1. Mo(110), with half a layer of O in threefold hollows (2×1), surface Mo atom (bonded to 2 O and 10 Mo, and to C of the adsorbate; 0.9 Å below the adsorbate-free surface's top heavy atom) beside intact adsorbed hexafluoroacetylacetone (enol), coverage 0.89 per nm²: r2SCAN+rVV10 (remark: at best metastable, as a reacted form is lower) bond length Mo-O 2.07 Å, shortest bond length Mo-Mo 2.70 Å, longest bond length Mo-Mo 3.27 Å, bond length Mo-C (to the adsorbate) 2.38 Å